Simulation summary

formula & symmetry & system & functional & remark & result \\
\hline
HfSiO$_{4}$ & I4$_{1}$/amd & complex of an aluminum-for-silicon substitution and a silicon-on-hafnium antisite, charge 0, spin 1/2, about C1 symmetry, nucleus: Hf with 8 O at 2.10 to 2.43 Å, 3.54 Å from the atom with the most spin & hybrid DFT (HSE06) & a lower, rearranged state exists & Voronoi spin population of the atom -0.003 electrons; d-orbital spin population in the atom's PAW sphere -0.003 electrons \\
alpha-quartz SiO$_{2}$ & - & complex of a hafnium-for-silicon substitution and a sulfur-for-oxygen substitution, charge 0, atom: Hf with 3 O at 1.92 Å and 1 S at 2.37 Å, part of the defect & DFT (r2SCAN) & - & Hf Bader charge q (ground state) 2.47 e \\
gas-phase proton-transfer reaction ZrCl$_{4}$ + CH$_{3}$SH → Zr(CH$_{3}$S)Cl$_{3}$ + HCl & - & - & PBE0-D3(BJ)//ωB97X-D3(BJ) & the same calculation in ωB97M-V missed its lab check on transition metals' reaction enthalpies & enthalpy change of the reaction at 298 K 57.2 kJ/mol \\
fluorinated m-HfO$_{2}$(001) with 7.6 bridging F/nm² & - & F atom (in C4F5; bonded to C; one of 4 alike) of reacted hexafluorobutadiene (split into C4F5 (on Hf and O) and F (on Hf)), at a coverage of 0.95/nm² & r²SCAN ΔSCF on r²SCAN+rVV10 geometries & not checked against measurements; one of several forms of this termination; the surface is metastable, as it has a lower form; other products may be lower & E$_{B}$(F 1s) minus E$_{B}$ of F bonded to C in gaseous C$_{4}$F$_{6}$ (F–C 1.31 Å) -0.84 eV; initial-state part of the F 1s shift (relative to F bonded to C in gaseous C4F6, F-C 1.31 Å) 0.22 eV; final-state (screening) part of the F 1s shift (relative to F bonded to C in gaseous C4F6, F-C 1.31 Å) -1.06 eV \\
cassiterite (SnO$_{2}$) & - & yttrium-for-tin substitution, spin state with total moment 2 μB for defect charge +1 and 1 μB for defect charge 0 & HISS + one-dimensional multiphonon theory with HSE06 coupling & other routes probably dominate; such values missed their lab check badly, and real capture can be far faster & σ$_{n}$ (direct multiphonon, 300 K, q = +1) 2.7e-24 cm² \\
beta-Ga$_{2}$O$_{3}$ & C2/m & lead-for-gallium substitution, Ga sublattice position coordinated by 6 O atoms, mean separation 2.00 Å, total spin magnetization 0 μB (charge state +1), 1 μB (charge state 0) & DD-r²SCAN + one-dimensional multiphonon theory with HSE06 coupling & one charge is never the lowest (negative U); from an extrapolated curve; near or past the s-wave limit, so it only shows fast capture; such values missed their lab check badly, and real capture can be far faster & σ$_{n}$ (direct multiphonon, 300 K, q = +1) 2.7e-12 cm² \\
reaction HfCpCl3* + SiI3* → HfCpCl2* + SiClI3* on Si-terminated HfSi(210) (axes b < c < a) & - & - & harmonic transition-state theory on RPBE//rev-vdW-DF2 & an adsorbate has partly split; a pose with a barely broken bond is lower; the barrier may be too low, as DFT didn't follow the whole path & log10(k$_{rev}$/s⁻¹) at 300 °C, per site at unit coverages 5.2 \\
SiH$_{2}$Cl$_{2}$ on the Si-terminated IrSi(011) surface (axes b < a < c) with a precoverage of 8.9 Cl per nm² & - & 1.57 nm² of surface per periodic cell & r²SCAN+rVV10//rev-vdW-DF2 & the same calculation in rev-vdW-DF2 missed its lab check on clean surfaces; an adsorbed state may be short-lived & ΔΔE_ads vs. clean surface (positive = weaker binding) 0.14 eV \\
amorphous phase of In-Ga-Zn-O with 1:2:1 cation stoichiometry & - & H atom (neighbours Ga at 1.60 Å (which has 3 O); nearest O at 2.73 and 2.82 Å) at an O vacancy holding one H (charge +1; as H on metal; the missing O was bonded to 1 In, 1 Ga and 1 Zn; nearest metals Ga at 1.8 Å, Zn at 2.3 Å, In at 2.6 Å, Ga at 3.2 Å and Zn at 3.3 Å) & DFT (r2SCAN) & such values missed their lab check, which had only other elements; a learned potential made the glass & ²H C_Q 0.065 MHz; asymmetry parameter of the nuclear quadrupole interaction 0.02 \\
Ga DB backed by three As atoms near the In$_{0.5}$Ga$_{0.5}$As(110)/Al$_{2}$O$_{3}$ interface & - & 1.2 Å into the In0.5Ga0.5As from interface 1, the upper (110) face of In0.5Ga0.5As against Al2O3, total charge 0, reaction: Ga• + NH3 → Ga-NH2 + H & hybrid DFT (HSE06) & one path at one site in one model; the dangling bond's spin starts on another atom; the released atom ends up bonded, not free; not checked against measurements & E$_{a}$ (forward) 1.15 eV; reverse reaction barrier 1.82 eV; E$_{FS}$ − E$_{IS}$ -0.67 eV \\
Al_Zr defect near the interface between amorphous ZrO$_{2}$ and the amorphous Al$_{2}$O$_{3}$ beneath it & - & 1.3 Å from interface 1 in a-ZrO$_{2}$, coordinated by 7 O & TASK & one site in one model; a metastable level in HSE06; the glass itself may hold the carrier; not converged with the cell's size; the same calculation in HSE06 missed its lab check & 0/-1 trap level above the valence band edge of amorphous ZrO$_{2}$ 0.06 eV \\
the reaction Rh(acac)(cod)* → Rh(cod)* + acac* on Rh(211) precovered with 11.2 B per nm² & - & 1.78 nm² cell, acac: acetylacetonate, cod: 1,5-cyclooctadiene & harmonic transition-state theory on r²SCAN+rVV10//rev-vdW-DF2 & the same calculation in rev-vdW-DF2 missed its lab check on clean surfaces' barriers; the surface itself rearranges; the slab's lower magnetic state isn't used; may be too fast, as any rise to the separated fragments isn't counted & lg(k$_{fwd}$/s⁻¹) at 200 °C 8.1; lg(k$_{fwd}$/s⁻¹) at 300 °C 9.0; lg(k$_{fwd}$/s⁻¹) at 400 °C 9.6 \\
the gas-phase dissociative electron attachment e⁻ + Hf(CF3)(NMe2)3 → Hf(NMe2)3⁻ + CF3 & - & - & ωB97M-V//ωB97X-D3(BJ) & not checked against measurements & thermochemical threshold at 0 K 3.79 eV \\
W$_{2}$C & P$\bar{3}$1m & diffusion of interstitial chromium & DFT (r2SCAN) & - & QTAIM (Bader) net atomic charge of Cr at the saddle point 0.48 e; local magnetic moment on Cr in the transition state 1.03 Bohr magnetons; saddle-point relaxation volume 13.0 Å^3; shortest Cr–C separation in the transition-state geometry 2.13 Å; shortest Cr–W separation in the transition-state geometry 2.28 Å \\
heterostructure of monolayer SnS$_{2}$ on polar monolayer CuBiP$_{2}$S$_{6}$ & - & polar layer strained into a √3×√3 on 1×1 coincidence cell at 30° rotation, its side without copper facing SnS$_{2}$ and its dipole pointing the opposite way & HSE06 on r²SCAN+rVV10 geometries & not checked against measurements & valence band maximum relative to the vacuum above (at 0.47 of the way from Γ to M in the supercell's folded zone) -6.840 eV; layer-projected weight of the valence band maximum (VBM) on layer 1 from the bottom 97 %; layer-projected weight of the valence band maximum (VBM) on layer 2 from the bottom 3 %; conduction band edge at M in the supercell's folded zone, relative to the vacuum above -4.937 eV; wavefunction weight on layer 1 from the bottom at the conduction band edge E$_{c}$ 2 %; wavefunction weight on layer 2 from the bottom at the conduction band edge E$_{c}$ 98 % \\
heavily Al-doped Si$_{3}$Ge (P-4m2) with 0.521% substitution on the Si sublattice (1.9×10²⁰ cm⁻³) & - & long-range-ordered alloy, q = 0 dopant with periodic images, nearest neighbors 2 Si and 2 Ge, r2SCAN lattice of the undoped host, site point group mm2, no SOC & TASK on r²SCAN geometries & the same calculation in HSE06 missed its lab check; another form is close in energy, and other methods may prefer it & computed shift in bandgap energy from the undoped to the doped crystal (host-like band edges) -0.031 eV \\
MgO & Fm$\bar{3}$m & complex of a nitrogen-for-oxygen substitution and hydrogen at an interstitial site, charge -1, spin 1/2, about Cs symmetry, nucleus: N with 6 Mg at 2.03 to 2.06 Å, part of the defect, 3.43 Å from the atom with the most spin & hybrid DFT (HSE06) & this charge is never the stable one & ¹⁴N principal hyperfine coupling constant (smallest in magnitude) -0.16 MHz; nitrogen-14 hyperfine interaction tensor eigenvalue with the middle absolute value -0.36 MHz; largest-magnitude principal component of the nitrogen-14 hyperfine interaction -0.38 MHz; core-polarization contribution to the ¹⁴N isotropic hyperfine coupling constant 0.05 MHz \\
aqueous oxidation of the Ge-Si bond of Ge(OH)-Si at a corner of a ten-atom cage cut from silicon and capped with H, as on a (111) face, with Si elsewhere (a cluster model of SiGe) by H2O2 & - & with 3 extra water molecules treated explicitly, 1 mol L⁻¹ etchant, oxidation via a multistep mechanism & LC-ωPBE-D3(BJ)/SMD//B3LYP-D4 & this method missed its lab check; ωB97M-V's barriers for Ge and SiGe are far above those from measured etch rates & activation free energy at 25 °C (largest rise from the reactants or any earlier minimum) 121.3 kJ/mol; per-bond log10 TST rate (rate in s⁻¹) for 1 M etchant at T = 25 °C -8.5 \\
Al$_{3}$Hf & I4/mmm & freestanding 2.96 nm thick membrane with (101) surface orientation, made, D0₂₂ structure, 33 atomic layers, Al-terminated on both faces with the cut 0.90 Å above the next Al layer & PBEsol on rescaled r²SCAN geometries & partly reconstructed from the ideal cut & electronic density of states at the Fermi energy, N(E$_{F}$) 0.298 states/(eV atom) \\
a single C adatom on monolayer MoTe2 & - & - & r²SCAN+rVV10 & not checked against measurements; the adatom is metastable, as it's lower once it enters or rearranges the surface & energy of adsorption from the free atom (negative for stable adsorption) -3.105 eV \\
perovskite-phase CaTiO$_{3}$ with Na occupying 1 of the Ca sites and F occupying 1 of the O sites in 8 formula units & - & configuration: lowest-energy found, stress: none, space group: Pm, axes: pseudocubic (a ≤ b ≤ c) & r²SCAN+rVV10 & not checked against measurements & cell length a 3.800 Å; lattice constant b 3.815 Å; unit-cell dimension c 3.818 Å; cell volume divided by the number of formula units 55.35 Å^3 \\
amorphous InGaZnO4 (cooled at 3 K/ps) & - & In atom (bonded to 4 O; to 5 O without the defect; 2.29 Å from the defect) at an O vacancy (charge 0; the missing O was bonded to 2 In and 1 Ga; nearest metals In at 1.4 Å, In at 2.3 Å, Ga at 2.4 Å, In at 3.1 Å and Zn at 3.2 Å) & DFT (r2SCAN) & not checked against measurements; a learned potential made the glass; with the core hole its sign may differ & In 1s binding energy shift in the initial-state approximation, relative to the In mean in the pristine film 0.54 eV; initial-state ΔBE(In 1s) vs. the same atom without the defect 0.33 eV \\
substitutional Au on the Ta site in amorphous Ta$_{4}$N & - & unweighted average over sites & PBEsol on r²SCAN geometries & not checked against measurements; a learned potential made the glass & substitutional energy with respect to bulk gold and bulk tantalum 0.97 eV \\
K on Ti's site in amorphous TiB2 & - & mean over sites & PBEsol on r²SCAN geometries & not checked against measurements; a learned potential made the glass; some hops differ from the host atom's; sites were chosen for an easy hop of the host's atom & binding energy with an adjacent titanium vacancy, positive when binding is favorable 0.62 eV; ΔE$_{a}$ vs Ti self-diffusion, vacancy hop (barrier difference − binding) -1.72 eV \\
Al(CH$_{3}$)$_{3}$* → Al(CH$_{3}$)$_{2}$* + CH$_{3}$* on Br-precovered, Al-terminated Al$_{3}$Ta(110) (7.2 Br/nm²) & - & 1.4 nm² of surface per periodic cell & r²SCAN+rVV10//rev-vdW-DF2 & the same calculation in rev-vdW-DF2 missed its lab check on clean surfaces' barriers; the layer has a lower arrangement that the search missed; the surface itself rearranges; counts from the reactant's rearranged layer; may include a further rebuilding of the surface; it binds differently on the clean surface; the clean surface's value is doubtful & TS energy shift, covered minus clean surface, gas-referenced 0.89 eV \\
ZnSnO$_{3}$ in non-crystalline form & - & reaction Zn-O + NH3 → Zn-NH2 + H-O of one molecule with one Zn-O bond, bare glass, at a typical 1.91 Å Zn–O bond, attacked Zn bonded to 4 O, leaving O to 2 Zn and 1 Sn at 103° and 117° to the bond & r²SCAN+rVV10 & a learned potential made the glass & q$_{Bader}$(attacked Zn) 1.28 e; atoms-in-molecules (AIM) net charge of the leaving oxygen -1.25 e \\
β-phase Si$_{3}$N$_{4}$ (0001) surface with areal densities of 6.0 NH$_{2}$/nm² and 6.0 NH/nm² & - & band of the Mo-N stretch of N bonded to Mo and Si (mixed with the Si-N stretch of N bonded to Mo and Si; twist of NH2 bonded to two Si; one mode per cell) at the reacting site before the step N-MoF5* + NH3 → N-MoF4(NH2)* + HF (earlier: MoF6 binds at N-H and loses F as HF; one surface proton had also moved), cell covering 1.5 square nanometres & r²SCAN+rVV10 & such values missed their lab check in r2SCAN+rVV10 & harmonic frequency ω 1108 1/cm \\
Ru_Si substitutional defect at the (101) twin boundary of MnP-type NiSi & - & number of solute atoms per unit GB area = 0.99 nm⁻² & DFT (r2SCAN) & a lower structure may exist & shortest ruthenium-silicon distance 2.41 Å; shortest ruthenium-nickel distance 2.66 Å; net atomic charge of the Ru solute from Bader analysis -0.38 e; grain boundary expansion relative to the clean boundary, measured along the boundary normal 0.02 Å \\
the gas-phase dissociation LaH(NEtMe)2 → LaH(NEtMe) + NEtMe & - & - & r²SCAN-D4//ωB97X-D3(BJ) & not checked against measurements & bond dissociation energy at 0 K 3.28 eV \\
hexagonal La$_{2}$O$_{3}$ & - & complex of a fluorine-for-oxygen substitution and a nitrogen-for-oxygen substitution, q = -2, at one 6-coordinate O site and one 4-coordinate O site, point group C1 & DFT (r2SCAN) & - & average distance between the defect N and its 2 neighbouring La atoms in a supercell of 70 lattice sites sampled at a single k-point 2.290 Å; average distance between the defect F and its 3 neighbouring La atoms in a supercell of 70 lattice sites sampled at a single k-point 2.741 Å; net integrated spin magnetization 0 Bohr magnetons \\
BN & - & N knock-on, h-BN structure, bonded to 3 B, 192-atom cell, 0 K, r2SCAN+rVV10 lattice parameters, PKA direction [1 -0.55 -0.45 -0.43] in four-index notation, 45° off-bond, 0.6 Å impact parameter on the N atom 5.0 Å ahead, individual trajectory, recoil energy 24.8 eV & HSE06 on r²SCAN geometries & not checked against measurements & highest potential energy of any trajectory frame, referenced to the ideal crystal 19.31 eV \\
YCoSi$_{2}$ & Cmcm & - & DFT (r2SCAN) & not checked against measurements & contribution of open sheets to the total Fermi surface area 100 % \\